Q: What does r2SCAN+rVV10 give for ThSbF in P-6m2?
A: The compression modulus is 103 GPa.

Task: estimate the HSEsol result for SbB3O6 in C2.
Answer: theoretical band gap E_g 5.30 eV

Task: estimate the DFT-r2SCAN result for PaMn2 in Fd-3m.
Answer: largest site-resolved magnetic moment 2.77 Bohr magnetons, saturation magnetic polarisation J_s 0.96 T and unsigned degree of spin polarisation at E_F 41 %

Task: estimate the DFT-r2SCAN result for C6Hf5Ta in #12.
Answer: ρ 12.98 g/cm3, energy above the lowest-energy combination of other phases -3 meV per atom, E_coh 8.17 eV/atom and electronic density of states at the Fermi level N(E_F) 0.15 per eV per atom

Q: What does r2SCAN+rVV10 give for the (10-1) surface of KNa7Pt8As8S16 in P1 (against: InP) (remark: a learned potential puts a cut that couldn't be used 0.08 J/m² lower)?
A: The IE (semilocal DFT) is 5.47 eV and the electron affinity E_ea calculated with a semilocal XC functional is 3.56 eV.

Experimentally, Se2Si (phase not stated) has a band gap of 2.4 eV.
Q: What does DFT-HSE06 give for Se2Si in #14?
A: The theoretical direct gap E_g^dir is 3.09 eV and the theoretical energy gap including spin-orbit interaction is 3.07 eV.

Task: estimate the r2SCAN+U result for CrO3Sr in #123.
Answer: ρ 5.59 g/cm3 and energy above the lowest-energy combination of other phases 32 meV per atom

Task: estimate the r2SCAN+rVV10 result for Ba6CsO18Ru4Ti in #164.
Answer: compression modulus 75 GPa

Task: estimate the r2SCAN+rVV10 result for Br12Sc2Sn3 in #161.
Answer: modulus of rigidity (G) 9 GPa and E 24 GPa

Q: What does r2SCANh give for Cd7CuInMg23O32 in #8?
A: The formation energy from the elements is -2.38 eV/atom.

Q: What does r2SCAN+rVV10 give for K2Ga7Sn in P-4m2?
A: The elongation of the equilibrium crystal habit is 1.21, the flatness of the Wulff polyhedron is 1, the proportion of the equilibrium particle surface occupied by the dominant facet type is 44 %, the average surface energy of the equilibrium crystal shape is 0.68 J/m2, the formation energy of a 5 nm nanoparticle is -0.071 eV/atom and the particle sphericity from the Wulff construction is 0.95.

Q: What does DFT-r2SCAN give for BaLiMgRuSi in #129?
A: The theoretical band gap E_g is 0.00 eV.